the reaction cyclo[CH(SiCl)CHCHCHCH]* → cyclo[CH(Si)CHCHCHCH]* + Cl* on Si-terminated Mo3Si(110) was studied in r2SCAN+rVV10//rev-vdW-DF2 (remark: not checked against measurements), where its energy change of the surface reaction, each species adsorbed on its own equals 0.43 eV.